{"formula": "Ag4MnCoAl2S8", "sg": "C2, #5", "xc": "MACE-MPA-0 (machine-learned potential)", "bulk modulus [GPa]": 60}
{"formula": "Cs3RbCd4O2Se4", "sg": "P1, #1", "xc": "PBEsol", "atomic volume [Å³/atom]": 28.3}
{"formula": "WMoGeSi3", "sg": "P4mm, #99", "case": "substitutional Ga on the Si site (next to 4 Ge, 1 Mo, 1 Si and 4 W), 1 in 12", "xc": "LDA", "N(E) within ~0.4 eV of E_F [states/eV per atom]": 0.224}
{"formula": "CoPt3(11-20) surface", "sg": "R-3m, #166", "case": "5.4 Å film", "xc": "r²SCAN", "average distance from each atom to its closest neighbor [angstrom]": 2.530, "film thickness (nucleus to nucleus) [angstrom]": 3.994, "separation of the closest pair of atoms [angstrom]": 2.456}
{"formula": "Mg2SeI2", "case": "P substituting for Se in a sheet, 1 in 9", "xc": "r²SCAN", "work function [eV]": 6.36}
{"formula": "Ta5Mo", "sg": "Cmmm, #65", "xc": "PET-OMAD-S (machine-learned potential)", "enthalpy of formation [eV per atom]": -0.05}
{"formula": "Sc3Ru2Pt(110) surface", "sg": "P4/mmm, #123", "case": "9.1 Å film", "xc": "HSEsol", "computed band-gap energy [eV]": 0.00}
{"formula": "SnGe4", "sg": "Cm, #8", "case": "substitutional Bi on the Sn site (site 1 of 2), 1 in 6", "xc": "HSE06", "N(E) within ~0.4 eV of E_F [states/eV per atom]": 0.151}
{"formula": "Hg3STe2", "sg": "Cm, #8", "xc": "PBE0", "computed largest energy gap near the Fermi level [eV]": 0.733, "computed HOMO-LUMO energy gap ΔE_HL [eV]": 0.733}
{"formula": "MnAu2Ga", "sg": "Fm-3m, #225", "xc": "r²SCAN", "magnetization M [μB/atom]": 1.07}
{"formula": "Ca2ZnGa6(110) surface", "sg": "C2/m, #12", "case": "20.1 Å film", "xc": "HISS", "remark": "doubtful: it includes the strain energy of another functional's geometry", "surface energy γ [J m-2]": 0.81}
{"formula": "RhPt3", "sg": "I4/mmm", "case": "(100) surface, 3.9 Å film", "xc": "HSE12s", "remark": "doubtful: it includes the strain energy of another functional's geometry", "surface energy γ [J m-2]": 2.18}
{"formula": "SrVP2O8", "sg": "C2/m, #12", "case": "neutral O vacancy defect (site 3 of 3), 48-atom cell, from the pure elements", "xc": "PBEsol", "ΔE_f [eV]": 4.42}
{"formula": "CoPdNi2", "sg": "I-4m2, #119", "xc": "HSE06", "remark": "doubtful: the cells may be in different spin or electronic states, so their differences needn't come from the stated change", "N(E) within ~0.4 eV of E_F [states/eV per atom]": 0.347, "spin polarization P close to the Fermi level [%]": -51.64, "maximum local spin moment [μB]": 2.310}
{"formula": "AgAuSn2Sb2", "sg": "Pca21", "xc": "PET-MAD-S 1.6 (machine-learned potential)", "atomic volume [Å³/atom]": 25.7}
{"formula": "Tl2CrF6", "sg": "P-3m1", "case": "(11-20) surface, 8.7 Å film", "xc": "HISS", "electron affinity χ [eV]": 5.79}